First-principles data

1. pair of In2S3 monolayers isostructural with α-In2Se3 and stacked fourfold side to fourfold side as AcBbA (lower) and BcCaB (upper), 2 GPa pressure applied perpendicular to the layers, first letter is the lowest site, anion sites in capitals: rev-vdW-DF2 with spin-orbit coupling (remark: not checked against measurements; a layer's own planes slip at some shifts, so it may keep its form only by symmetry) difference in mean electrostatic potential at the atomic sites (upper layer minus lower) 16.2 mV
2. orthorhombic titanium silicide TiSi [Pnma, #62], interstitial nickel diffusion, lattice constants b < c < a: PBEsol on r2SCAN geometries (remark: not checked against measurements) migration energy along [010] 2.05 eV, activation energy for migration in three dimensions 2.28 eV, solution energy at the highest saddle point, relative to bulk Ni 3.38 eV
3. CH3CH2OH(a) → CH2CH2OH(a) + H(a) on Ru(0001) precovered with 2.9 trimethylenemethane/nm², 1.02 nm² cell, tmm: trimethylenemethane: harmonic transition-state theory on optB88-vdW//rev-vdW-DF2 (remark: the same calculation in rev-vdW-DF2 missed its lab check on clean surfaces' barriers) log10 k_fwd (s⁻¹) at 200 °C -4.9, log10 k_fwd (s⁻¹) at 300 °C -2.3, log10 k_fwd (s⁻¹) at 400 °C -0.4, common logarithm of the rate constant of the back reaction in s⁻¹ per site, at 300 °C and unit coverages 5.4, log10(reaction probability per collision from the gas) at 300 °C, site blocking by the layer ignored -14.4
4. 4H-SiC, S_C defect, 4H polytype, charge +1, spin 1/2, on the hexagonal site of C, about Cs symmetry, nucleus: Si with 3 C at 1.84 Å and 1 S at 2.31 Å, with the most spin: PBEsol on HSE06 geometries (remark: the isotropic part lacks core polarization) ²⁹Si a_iso -38.5 MHz, silicon-29 dipolar hyperfine coupling constant (A∥ − A_iso)/2 -23.6 MHz
5. Al2Ti [Cmmm], interstitial C next to a vacancy of Al, vacancy on the 4j Al site, with the a axis shorter than b: DFT (r2SCAN) relaxation volume in a 216-site supercell 2.5 Å³, d_min(defect–Al) 1.98 angstrom, distance from the C defect atom to the center of the vacant site 2.01 angstrom, Bader charge of the C defect atom -2.50 e
6. cubic zirconium carbide ZrC [Fm-3m, #225], vacancy-mediated silver diffusion, Zr-site substitutional–vacancy pair, vacancy also on the Zr site: HSE06 on r2SCAN geometries (remark: not checked against measurements; a lower resting form isn't counted; an upper bound; a lower path may be missing; a hybrid on so coarse a k-mesh is unreliable in a metal; activation energies built on it missed their lab check) activation energy for migration in three dimensions 4.58 eV
7. Nb_Ti-doped cubic SrTiO3 (Pm-3m) at 12.5% Ti-site occupancy (2.1×10^21 cm^-3), periodic dopants in charge state q = 0, undoped lattice parameters from r2SCAN, w/o SOC: LAK on r2SCAN geometries (remark: not checked against measurements; forms that distort the whole host were lower) shift of the lowest VBM sublevel (doped − undoped) -0.306 eV, spectral weight in the lowest-energy level arising from valence band edge splitting 26 %, shift caused by doping in the second lowest of the levels split from the top of the valence band -0.116 eV, spectral weight (SW) of the second lowest of the levels split from the top of the valence band 73 %
8. one Rh-for-Al substitution 5.3 Å deep in Al3Ta(110) with Al termination: rev-vdW-DF2 (remark: this method missed its lab check on pure metals) E_f(Rh_Al) with respect to solid Rh and Al -0.19 eV